- monoclinic ordered In$_{0.125}$Al$_{0.875}$N (Cm, #8), iron replacing aluminum, chemically ordered alloy, 2a site, 4 N neighbors, mean bond length 1.91 Å: r2SCAN with HSE06 band edges (remark: less sure for a partly filled d or f shell; a charge may not be stable; the host's gap may be too narrow; this method missed its lab check) (+2/+1) charge transition level above the VBM 0.10 eV, (+2/+1) charge transition level below the CBM 4.43 eV
- monoclinic ordered Sc$_{0.125}$Al$_{0.875}$N (Cm, #8), ruthenium at an interstitial site, alloy with an ordered atomic arrangement: r2SCAN with HSE06 band edges (remark: a lower state may be missing; not converged with the cell's size; less sure for a partly filled d or f shell; the host's gap may be too narrow) (−1/−2) charge transition level above the VBM 4.36 eV, (−1/−2) charge transition level below the CBM 0.98 eV
- nitrogen incorporated in place of oxygen in the amorphous Ga$_2$O$_3$ network, at the oxygen site whose three bonds to gallium measured 1.83, 1.93 and 1.95 Å before defect formation: HSE06 hybrid DFT (remark: a learned potential made the glass; not checked against measurements, and a related check on crystals missed; one site in one model) (+1/−1) charge transition level above the VBM 2.04 eV
- bixbyite In2O3 (Ia-3), N on O's site, in its lowest form at each charge: r2SCAN meta-GGA (remark: not checked against measurements) (0/−1) charge transition level above the VBM 1.28 eV, pressure derivative of the (0/-1) level position above the valence-band maximum 5 meV/GPa, linear pressure coefficient of E$_{CBM}$ − ε(0/-1) 28 meV/GPa
- Mn_W in free-standing monolayer 2H-WS$_2$: HSE06 hybrid DFT (remark: such values missed their lab check) (−1/−2) charge transition level above the VBM 2.62 eV, (−1/−2) charge transition level below the CBM -0.26 eV, vacuum-referenced (-1/-2) charge transition level -3.49 eV
- Bi on S's site in free-standing monolayer 1T-HfS2: r2SCAN+rVV10+SOC (remark: such values missed their lab check) (0/−1) charge transition level above the VBM 1.45 eV, (0/−1) charge transition level below the CBM 0.11 eV, vacuum-referenced (0/-1) charge transition level -5.19 eV
- 2H-tungsten(IV) selenide, aluminum at an interstitial site: DD-RSH-CAM (remark: a lower state may be missing; this method missed its lab check) (+2/+1) charge transition level above the VBM 0.31 eV, (+2/+1) charge transition level below the CBM 1.20 eV
- nitrogen-on-oxygen substitutional defect in amorphous indium-gallium-zinc oxide (In:Ga:Zn molar ratio of 10:1:1), on a fourfold-coordinated O site with In neighbors at 2.11, 2.18, 2.20 and 2.44 Å in the defect-free host: HSE06 hybrid DFT (remark: a learned potential made the glass; not checked against measurements, and a related check on crystals missed; one site in one model) (+1/−1) charge transition level above the VBM 1.82 eV